First-principles data

## WNa2O4 (Fd-3m)
PBE results
density: 4.95 g/cc
cohesion energy: 5.47 eV/atom

## NiO(OH) (Cm)
r2SCAN+U+rVV10 results
net spin moment: 0.25 μB/atom

## K2O2 (Cmce)
PBE results
calculated smallest direct gap: 2.35 eV

## Sr2(ClO4)4·5H2O (C2)
r2SCAN+rVV10 results
density: 2.77 g/cc
decomposition energy (negative if stable): 61 meV/atom
cohesion energy: 3.39 eV/atom

## CrNiS2 (P-3m1)
r2SCAN results
density: 5.00 g/cc
decomposition energy (negative if stable): 65 meV/atom
cohesion energy: 4.24 eV/atom
electronic density of states at the Fermi level N(EF): 0.30 per eV per atom

## ScFeAs2O8 (P2/m)
r2SCAN+U results
volume: 10.2 Å^3/atom

## TiTlF4 (P4/mmm)
r2SCAN results
maximum on-site magnetic moment: 0.68 μ_B
magnetic polarization J: 0.00 T
min(E_non-FM) − EFM: -32 meV per magnetic atom

## AgKH2 (I4/mcm)
r2SCAN+rVV10 results
density: 3.77 g/cc
decomposition energy (negative if stable): 46 meV/atom
cohesion energy: 2.30 eV/atom

## NiNaAs (P4/nmm)
r2SCAN results
density: 4.87 g/cc
decomposition energy (negative if stable): 6 meV/atom
cohesion energy: 3.29 eV/atom
electronic density of states at the Fermi level N(EF): 0.69 per eV per atom

## Cd2P3I (C2/c)
r2SCAN results
density: 5.08 g/cc
decomposition energy (negative if stable): 4 meV/atom
cohesion energy: 2.59 eV/atom

## NbI2Br2 (Cm), start: r²SCAN
G₀W₀@r2SCAN results
minimum direct G0W0 band gap (r2SCAN starting point): 1.48 eV
offset of the smallest direct gap above the band gap in G0W0 starting from r2SCAN: 0.00 eV

## AlPtLuLi (F-43m)
r2SCAN results
density: 9.89 g/cc
cohesion energy: 4.67 eV/atom
electronic density of states at the Fermi level N(EF): 0.685 per eV per atom

## Cr5Ga3 (I4/mcm)
PBEsol results
heat of formation: 0.03 eV/atom

## Mo2Lu2C3 (C2/m)
r2SCAN results
density: 9.78 g/cc
decomposition energy (negative if stable): 44 meV/atom
cohesion energy: 6.56 eV/atom
electronic density of states at the Fermi level N(EF): 0.29 per eV per atom

## Be3Ni2U (P6/mmm)
r2SCAN results
density: 8.72 g/cc
decomposition energy (negative if stable): 134 meV/atom
cohesion energy: 4.56 eV/atom
electronic density of states at the Fermi level N(EF): 0.84 per eV per atom

## CrGaZnO4 (Imma)
r2SCAN+U results
heat of formation: -2.17 eV/atom